Relaxed structures from a DFT study of these cases:
- an N vacancy with added H near the interface of Al2O3 on GaN(0001)
- an N vacancy near the interface of Al2O3 on GaN(0001)

They can include metastable forms and reference structures, such as a clean host or a free molecule. Learned potentials proposed many of the starting structures, and made any amorphous part.

A periodic cell (Al52Ga75H4N75O79), relaxed in r2SCAN:
285
Lattice="11.4785 0 0 -0.4415 11.47 0 -0.3313 -0.3754 23.6772" pbc="T T T"
N 0.801 10.08 0.021
N 2.482 4.021 0.084
N 10.92 4.822 0.081
N 6.539 0.18 0.202
N 0.411 1.674 0.213
N 4.731 6.295 0.203
N 1.677 7.081 0.25
N 6.958 8.509 0.162
N 3.906 9.377 0.18
N 10.02 7.769 0.306
N 9.198 10.775 0.27
Ga 5.203 1.544 0.672
Ga 2.193 2.192 0.716
Ga 2.553 10.65 0.734
Ga 8.337 0.635 0.78
Ga 10.546 3.038 0.783
Ga 7.111 4.153 0.843
Ga 4.23 4.513 0.777
Ga 1.192 5.272 0.791
Ga 3.467 7.605 0.835
Ga 0.329 8.364 0.833
Ga 5.668 9.834 0.821
Ga 10.976 11.341 0.79
N 8.571 3.073 0.897
Ga 9.572 5.963 0.895
Ga 6.564 6.723 0.874
Ga 8.681 9.034 0.907
N 8.29 0.708 2.71
N 5.187 1.507 2.661
N 2.13 2.228 2.685
N 4.242 4.551 2.734
N 1.196 5.311 2.736
N 2.535 10.658 2.701
N 10.956 11.397 2.734
N 10.589 3 2.754
N 7.233 3.933 2.846
N 9.579 6.037 2.811
N 6.479 6.892 2.82
N 3.411 7.612 2.767
N 0.333 8.361 2.766
N 8.71 9.118 2.824
N 5.633 9.917 2.755
Ga 8.675 2.603 3.06
Ga 6.518 0.252 3.343
Ga 3.442 0.968 3.341
Ga 0.37 1.712 3.373
Ga 5.556 3.278 3.4
Ga 2.503 4.014 3.369
Ga 10.934 4.766 3.419
Ga 4.724 6.322 3.39
Ga 1.652 7.079 3.397
Ga 10.046 7.843 3.412
Ga 6.933 8.654 3.438
Ga 3.862 9.403 3.373
Ga 0.79 10.143 3.396
Ga 9.174 10.932 3.383
Ga 7.788 5.62 3.475
N 8.719 2.521 5.23
N 6.508 0.23 5.301
N 3.417 0.968 5.306
N 0.346 1.717 5.33
N 5.598 3.261 5.347
N 2.516 4.021 5.33
N 4.736 6.33 5.341
N 1.65 7.077 5.346
N 3.859 9.397 5.327
N 0.778 10.137 5.343
N 9.176 10.923 5.334
N 10.93 4.793 5.362
N 7.835 5.59 5.398
N 10.053 7.851 5.355
N 6.952 8.646 5.375
Ga 8.286 0.757 5.909
Ga 10.467 2.986 5.927
Ga 7.405 3.762 5.91
Ga 4.286 4.542 5.949
Ga 11.38 -0.053 5.983
Ga 5.175 1.478 5.958
Ga 2.093 2.233 5.972
Ga 1.208 5.295 5.997
Ga 9.608 6.069 5.989
Ga 6.503 6.856 5.978
Ga 3.414 7.612 5.956
Ga 0.336 8.358 5.988
Ga 8.736 9.144 5.976
Ga 5.624 9.929 5.961
Ga 2.534 10.665 5.971
N -0.084 -0.066 7.942
N 8.283 0.705 7.889
N 5.165 1.479 7.911
N 2.09 2.232 7.937
N 10.509 2.984 7.915
N 7.404 3.77 7.885
N 4.3 4.549 7.89
N 9.606 6.06 7.931
N 6.523 6.859 7.915
N 3.413 7.614 7.905
N 0.341 8.348 7.942
N 8.759 9.129 7.927
N 5.621 9.923 7.911
N 2.524 10.663 7.925
N 1.212 5.293 7.968
Ga 6.513 0.237 8.547
Ga 8.73 2.486 8.507
Ga 5.632 3.27 8.486
Ga 2.562 4.009 8.539
Ga 7.833 5.559 8.53
Ga 4.753 6.34 8.489
Ga 6.971 8.658 8.51
Ga 3.856 9.399 8.537
Ga 3.41 0.963 8.574
Ga 0.334 1.704 8.599
Ga 10.896 4.775 8.564
Ga 1.668 7.091 8.572
Ga 10.059 7.826 8.581
Ga 0.779 10.119 8.603
Ga 9.182 10.922 8.562
N 8.738 2.48 10.45
N 5.629 3.282 10.43
N 4.774 6.353 10.41
N 6.988 8.697 10.442
N 6.48 0.273 10.514
N 3.386 0.961 10.544
N 2.601 3.999 10.503
N 10.875 4.775 10.544
N 7.811 5.561 10.492
N 10.067 7.788 10.531
N 3.851 9.403 10.481
N 9.211 10.924 10.517
N 0.338 1.665 10.61
N 1.694 7.06 10.555
N 0.796 10.056 10.569
Ga 7.404 3.752 11.009
Ga 1.222 5.245 10.987
Ga 6.514 6.893 11.045
Ga 5.137 1.548 11.108
Ga 10.469 2.961 11.11
Ga 4.376 4.594 11.055
Ga 3.483 7.613 11.086
Ga 8.771 9.143 11.076
Ga 5.632 9.936 11.061
Ga 8.282 0.707 11.161
Ga 2.091 2.251 11.175
Ga 0.336 8.272 11.23
Ga 2.535 10.635 11.186
Ga -0.076 -0.167 11.289
Ga 9.529 6.05 11.251
H 8.31 0.686 12.696
O 7.349 3.384 12.838
O 1.183 5.02 12.817
O 6.597 7.387 12.811
O 4.746 2.05 12.928
O 4.801 4.817 12.903
O 3.869 7.511 12.888
O 9.079 8.998 12.903
O 5.35 9.95 12.882
O 10.428 2.995 13.035
O 1.881 2.441 13.091
O 9.008 6.15 13.089
O 0.252 7.905 13.135
O -0.239 10.753 13.091
O 2.59 10.874 13.07
Al 8.159 7.688 13.635
Al 5.701 3.408 13.713
Al 8.77 2.871 13.843
Al 0.537 3.587 13.771
Al 5.326 8.331 13.801
Al 4.005 6.074 13.916
Al 0.86 6.406 13.876
Al 10.58 9.219 14.041
Al 4.175 10.77 13.955
Al 3.331 2.165 14.076
Al 1.142 11.197 14.298
O 8.691 1.31 14.737
O -0.341 5.388 14.69
O 2.418 6.203 14.768
O 6.979 8.597 14.844
O 5.53 0.451 14.935
O 4.132 3.537 14.928
Al 9.355 5.74 14.868
O 5.11 6.826 15.033
O 4.246 9.341 14.988
O 9.025 3.995 15.129
O 9.629 7.646 15.058
O 3.083 0.744 15.153
O 0.441 0.845 15.16
O 6.694 2.932 15.166
O 0.765 9.687 15.225
O 9.48 10.23 15.213
Al 10.174 0.482 15.359
Al 7.041 1.121 15.546
O 0.888 3.392 15.51
O 7.538 5.896 15.611
Al 8.005 9.587 15.934
Al 6.528 7.279 16.107
Al 7.501 4.172 16.229
Al -0.08 4.774 16.416
Al 4.502 0.802 16.477
Al 2.364 6.396 16.538
O 7.251 11.039 16.511
Al 4.301 3.889 16.647
Al 0.567 1.962 16.659
Al 4.047 9.076 16.678
O 10.326 1.297 16.897
O 9.773 5.742 16.86
O 2.533 8.141 16.859
Al 1.014 9.168 16.878
O 0.749 6.178 16.996
Al 9.676 7.531 16.964
O 8.008 8.203 17.058
O 6.149 1.382 17.155
O 5.901 4.452 17.228
O 3.812 2.314 17.265
O 5.341 8.005 17.337
O 3.263 5.143 17.396
O 10.83 8.825 17.383
O 3.968 10.707 17.424
O -0.209 3.445 17.645
O 8.498 3.739 17.716
Al 7.151 0.311 18.039
Al 9.608 2.42 18.036
O 1.506 1.378 18.121
Al 9.129 5.303 18.534
O 1.59 9.859 18.47
O 8.478 1.147 18.734
Al 3.251 2.293 18.938
O 9.73 7.154 18.924
Al 5.832 4.609 18.996
Al 5.086 7.643 19.056
Al 10.285 9.233 19.057
Al 1.526 -0.041 19.216
O 5.915 10.729 19.22
O 2.09 3.648 19.346
O 8.681 10.031 19.265
Al 4.089 10.625 19.342
O -0.626 10.951 19.268
Al 0.256 3.416 19.446
Al 2.942 5.262 19.371
O 4.66 5.977 19.372
O 3.757 8.779 19.39
O 7.487 5.226 19.454
O 1.703 6.595 19.48
Al 9.843 0.403 19.62
O 3.405 0.59 19.586
O 10.522 2.116 19.597
O 4.775 3.313 19.64
O 10.627 4.896 19.551
Al 1.951 8.406 19.631
Al -0.18 6.615 19.778
Al 7.127 9.62 19.848
O 6.521 8.017 19.94
O 0.127 8.457 20.026
O 1.582 -0.297 21.127
Al 7.604 5.125 21.211
O 9.259 0.49 21.309
O 6.701 2.113 21.279
O 0.521 3.61 21.337
O 3.103 5.085 21.307
O 3.978 10.598 21.301
O 3.402 2.281 21.538
Al 5.228 2.981 21.547
O 10.805 6.327 21.544
O 2.041 8.633 21.45
O 8.867 3.905 21.568
O 5.891 4.816 21.594
O 7.266 9.663 21.621
Al 3.177 0.451 21.67
O 4.821 7.625 21.733
O 10.034 9.184 21.715
Al 8.345 2.062 21.752
O 8.005 6.779 21.77
Al 0.477 9.563 21.751
Al 2.226 3.628 21.879
Al 10.569 4.534 21.866
Al 6.624 8.003 21.906
Al 4.497 5.886 22.029
Al 3.66 8.992 22.007
Al 8.778 10.404 22.136
Al 9.626 7.468 22.16
H 6.213 -0.224 22.858
H 0.015 1.305 22.871
H 1.346 6.74 22.907
N 8.707 1.749 23.513
N 3.137 0.527 23.644
N 5.205 2.965 23.637
